Compound, Space group, Method, Result
Cs9AlO4, I4/mcm, r2SCAN+rVV10, shortest Al–O bond length 1.80 Å; shortest Cs–O bond length 2.86 Å; nearest-neighbour Cs–Cs distance 3.99 Å
Sr2Ir3In5, "Cmc21, No. 36", r²SCAN, shortest Ir–In bond length 2.69 Å; shortest Sr–Ir bond length 2.93 Å
C10H7F2MnO2, P-1, r2SCAN+rVV10, shortest H–C bond length 1.08 Å; shortest C–O bond length 1.16 Å; nearest-neighbour C–C distance 1.30 Å; shortest C–F bond length 1.34 Å; shortest Mn–C bond length 1.76 Å
Ti2Ta4W3, "P-3m1, No. 164", r²SCAN, shortest Ti–Ta bond length 2.77 Å; shortest Ti–W bond length 2.77 Å; shortest Ta–W bond length 2.79 Å
Nb2PdSn, "P4/mmm, No. 123", r²SCAN, nearest-neighbour Nb–Nb distance 2.80 Å; shortest Pd–Sn bond length 2.80 Å
Y5PtGa2, "Pbam, No. 55", r²SCAN, shortest Y–Pt bond length 2.83 Å; shortest Y–Ga bond length 3.01 Å
ZrTiAg, P4/nmm, r²SCAN, nearest-neighbour Ti–Ti distance 2.78 Å; nearest-neighbour Ag–Ag distance 2.88 Å; shortest Zr–Ag bond length 2.94 Å
AcV3(BO3)4, "R3, No. 146", r2SCAN+U, shortest B–O bond length 1.35 Å; shortest V–O bond length 1.92 Å; shortest Ac–O bond length 2.49 Å